Computed values

We ran RPBE on r²SCAN+rVV10 geometries on a shorted capacitor of polar (Pca21) Hf0.5Zr0.5O2 (001) between Si-ended CoSi2(001) electrodes (8 cation planes thick, ordered alloy, fluorite-type CoSi2 strained to fit the film, abrupt single-domain model, polarization counted from cubic fluorite, with 1/2 O added for each outermost cation at its top interface) (remark: not checked against measurements; the electrode is strained by up to 5.1%) and found that its change in mean electron barrier of both interfaces on polarization reversal (Pup − P_down) is -0.80 eV and its energy difference between polarization states (up minus down) is 0.04 J m⁻².
We ran r²SCAN+rVV10 on ferroelectric t-PbZr0.5Ti0.5O3(001) (P4mm) between (001)-oriented gold plates with no voltage across them (16 cation planes thick, ending in (Zr,Ti)O2 below and PbO above, ordered alloy, fcc Au strained to fit the film, abrupt single-domain model) (remark: not checked against measurements; sensitive to the k-mesh) and found that its change in mean electron barrier of both interfaces on polarization reversal (Pup − P_down) is -0.10 eV.
When a shorted capacitor of polar (Pca21) Hf0.5Zr0.5O2 (001) between Mo(110) electrodes (8 cation planes thick, ordered alloy, bcc Mo strained to fit the film, single domain, polarization counted from cubic fluorite, with In in place of all the outermost cations and 1/2 O removed for each outermost cation at its top interface) is calculated with LDA on r²SCAN+rVV10 geometries (remark: not checked against measurements; an interface reacted), the change in mean electron barrier of both interfaces on polarization reversal (Pup − P_down) is -0.32 eV and the energy difference between polarization states (up minus down) is -1.22 J m⁻².
When a short-circuited RuAl(110)/Hf0.5Zr0.5O2(001)/RuAl(110) capacitor with a ferroelectric Pca2_1 film (8 cation planes thick, ordered alloy, CsCl-type RuAl strained to fit the film, abrupt single-domain model, polarization counted from cubic fluorite, with 1/2 O added and 1/2 H added for each outermost cation at its top interface) is calculated with TASK on r²SCAN+rVV10 geometries (remark: not checked against measurements), the change in mean electron barrier of both interfaces on polarization reversal (Pup − P_down) is 0.04 eV.
When a zero-bias junction of FE Hf0.5Zr0.5O2(001) (Pca2_1) with Ti-terminated TiN(111) on both sides (8 cation planes thick, ordered alloy, rock-salt TiN strained to fit the film, abrupt single-domain model, polarization counted from cubic fluorite, with 1/2 O removed and 1/2 N added for each outermost cation at its top interface) is calculated with PBEsol on r²SCAN+rVV10 geometries (remark: not checked against measurements), the change in mean electron barrier of both interfaces on polarization reversal (Pup − P_down) is -0.01 eV and the energy difference between polarization states (up minus down) is -0.09 J m⁻².
When a short-circuited Ru(0001)/ZrO2(111)/Ru(0001) capacitor with a polar Pca2_1 film (6 cation planes thick, hcp Ru strained to fit the film, abrupt single-domain model, polarization counted from cubic fluorite, with 1/2 N added for each outermost cation at its top interface) is calculated with LDA on r²SCAN+rVV10 geometries (remark: not checked against measurements), the change in mean electron barrier of both interfaces on polarization reversal (Pup − P_down) is -0.02 eV and the energy difference between polarization states (up minus down) is -0.46 J m⁻².
When a shorted Pt(111)/w-Al0.67Sc0.33N(0001)/W(110) stack, listed bottom/film/top (8 cation planes thick, ordered alloy with zigzag chains of the rarer cation, fcc Pt and bcc W strained to fit the film, abrupt single-domain model) is calculated with r²SCAN+rVV10 (remark: not checked against measurements; an electrode reconstructed), the change in mean electron barrier of both interfaces on polarization reversal (Pup − P_down) is 0.00 eV, the energy difference between polarization states (up minus down) is 1.81 J m⁻² and the voltage on the top electrode that equalizes the depths of the two ferroelectric wells, to first order is -0.83 V.
When a short-circuited W(110)/Hf0.5Zr0.5O2(001)/W(110) capacitor with a polar Pca2_1 film (8 cation planes thick, ordered alloy, bcc W strained to fit the film, abrupt single-domain model, polarization relative to cubic fluorite, Pt replacing the metal in the top electrode's first plane) is calculated with RPBE on r²SCAN+rVV10 geometries (remark: not checked against measurements; an electrode reconstructed), the change in mean electron barrier of both interfaces on polarization reversal (Pup − P_down) is 0.27 eV and the energy difference between polarization states (up minus down) is -0.64 J m⁻².